r²SCAN gives the (010) surface of Na3SbCo2O6 (C2/m) (13.6 Å film) (remark: doubtful: the reference from which the result counts may be unsound) a surface energy of 0.47 J/m^2.
PET-MAD-S 1.6 (machine-learned potential) predicts that a Cu$_8$P(100) slab (I4/mmm) (7.6 Å film) has a surface energy of 1.60 J/m^2.
MACE-MPA-0 (machine-learned potential) gives a Fe$_2$Pt(001) slab (I4$_1$/amd) (11.3 Å film) a surface energy of 1.81 J/m^2.
GAM predicts that a barium zinc oxysulfide(100) slab (Pca2$_1$) (12.5 Å film) (remark: doubtful: it includes the strain energy of another functional's geometry) has a surface energy of 0.36 J/m^2.
MACE-MPA-0 (machine-learned potential) predicts that an ordered In$_{0.2}$Ga$_{0.8}$Sb(100) slab (I-4) (14.7 Å film) has a surface energy of 0.57 J/m^2.
GGA-PBEsol gives the (11-20) surface of Cd4ZnSSe4 (R3m) (8.4 Å film) a surface energy of 0.33 J/m^2.
PET-OMat-S (machine-learned potential) gives a Sc$_3$HfC$_2$S$_2$(11-20) slab (P3m1) (8.5 Å film) a surface energy of 1.81 J/m^2.
GGA-PBEsol predicts that an alpha-gadolinium sesquisulfide(001) slab (7.5 Å film) has a surface energy of 0.89 J/m^2.
r2SCAN+D3(BJ) predicts that a Hf$_5$In$_3$(110) slab (P4/mmm) (4.3 Å film) (remark: doubtful: it includes the strain energy of another functional's geometry) has a surface energy of 1.79 J/m^2.
r²SCAN gives the (11-20) surface of InGaAs2 (R-3m) (7.7 Å film) a surface energy of 0.44 J/m^2.
HSE predicts that a SrPd$_2$ZnAl(100) slab (I-4m2) (8.3 Å film) (remark: doubtful: it includes the strain energy of another functional's geometry) has a surface energy of 0.97 J/m^2.
HSE predicts that a Mo$_2$Sb$_3$(100) slab (C2/m) (11.8 Å film) (remark: doubtful: it includes the strain energy of another functional's geometry) has a surface energy of 0.72 J/m^2.
r²SCAN gives an ordered Mg$_{0.5}$Cd$_{0.5}$O(010) slab (Pmmn) (6.7 Å film) a surface energy of 0.80 J/m^2.
MACE-MPA-0 (machine-learned potential) predicts that a RhTaO$_4$(001) slab (P2/c) (7.7 Å film) has a surface energy of 1.20 J/m^2.
MS1 predicts that a Fr$_2$PdH$_6$(110) slab (Fm-3m) (9.6 Å film) (remark: doubtful: it includes the strain energy of another functional's geometry) has a surface energy of 0.16 J/m^2.
r2SCAN+SOC predicts that a Sr$_3$RhIn$_3$Sn$_2$(10-10) slab (P-62m) (13.3 Å film) (remark: doubtful: it includes the strain energy of another functional's geometry) has a surface energy of 0.69 J/m^2.